First-principles data

Q: What does PBEsol give for Be₃CdSeTe₃ (R3m) (cell parameters taken from Be₃ZnSeTe₃) (remark: doubtful)?
A: The relative permittivity ε_r (electronic contribution, averaged over directions) is 7.841 and the directionally averaged long-wavelength refractive index is 2.800.

Task: estimate the PBEsol result for NaAlBiH (P63mc) (remark: doubtful).
Answer: relative permittivity ε_r (electronic contribution, averaged over directions) 10.30 and directionally averaged long-wavelength refractive index 3.209

Task: estimate the AM05 result for BaPtWO6 (P312).
Answer: relative permittivity ε_r (electronic contribution, averaged over directions) 5.148, directionally averaged long-wavelength refractive index 2.269 and birefringence (n_e − n_o) -0.576

Task: estimate the r2SCAN+D4 result for K2NaH3F6 (C2/m).
Answer: relative permittivity ε_r (electronic contribution, averaged over directions) 1.697 and directionally averaged long-wavelength refractive index 1.303

Task: estimate the r2SCAN+D4 result for NaAgZnSiTe4 (I-4).
Answer: relative permittivity ε_r (electronic contribution, averaged over directions) 7.196 and directionally averaged long-wavelength refractive index 2.683

Q: What does r2SCAN give for Na4AuIBrCl (P2/m)?
A: The relative permittivity ε_r (electronic contribution, averaged over directions) is 3.458 and the directionally averaged long-wavelength refractive index is 1.860.

Q: What does PBEsol give for KTlS₃ (Cmc2₁) (strained +1.12% in shear between [001] and [010]) (remark: doubtful)?
A: The relative permittivity ε_r (electronic contribution, averaged over directions) is 7.758 and the directionally averaged long-wavelength refractive index is 2.785.

Q: What does r2SCAN give for ZrTiGe₂O₈ (I-4)?
A: The relative permittivity ε_r (electronic contribution, averaged over directions) is 5.261 and the directionally averaged long-wavelength refractive index is 2.294.

Q: What does r2SCAN give for ScAl₄Sb₄P (I-4)?
A: The relative permittivity ε_r (electronic contribution, averaged over directions) is 10.08 and the directionally averaged long-wavelength refractive index is 3.175.

Task: estimate the PBEsol result for Li₄BaAs₂ (R-3m) (remark: doubtful).
Answer: relative permittivity ε_r (electronic contribution, averaged over directions) 9.214, mean phonon thermal conductivity κ_ph at a temperature of 300 K 2.852 W m-1 K-1, κ_ph(300 K) perpendicular to the c axis 3.191 W m-1 K-1, lattice thermal conductivity κ_L along c at room temperature 2.172 W m-1 K-1, isotropic average of the lattice thermal conductivity tensor at room temperature in the absence of isotopic disorder 2.876 W m-1 K-1 and directionally averaged long-wavelength refractive index 3.035

Task: estimate the r2SCAN+D3(BJ)-ATM result for LaBiInS₄Cl (Cm).
Answer: relative permittivity ε_r (electronic contribution, averaged over directions) 7.617 and directionally averaged long-wavelength refractive index 2.760

Task: estimate the PBEsol result for In₂C₃N₆ (R-3c).
Answer: relative permittivity ε_r (electronic contribution, averaged over directions) 4.175, directionally averaged long-wavelength refractive index 2.043 and birefringence (n_e − n_o) 0.644